DFT results

compound	case	method	remark	In-F distance at the transition state (a bond that the reaction forms) [Å]	As-H distance at the transition state (a bond that the reaction forms) [Å]	scissile F–H bond length in the transition structure [angstrom]	As-In distance at the TS (shorter of the two bonds cleaved) [angstrom]	transition-state As-In bond length, longer of the two bonds broken [angstrom]	lower bound for the imaginary wavenumber at the transition state [cm⁻¹]
pristine InAs(110)	etch step *In + *AsH2 + HF(g) → *In-F + AsH3(g) (HF turning AsH2 into AsH3; once the site has reacted with 2 HF), lateral cell size: 1.57 nm²	r2SCAN+rVV10	the saddle covers only a later part of the step	2.10	1.64	1.31	2.66	4.60	243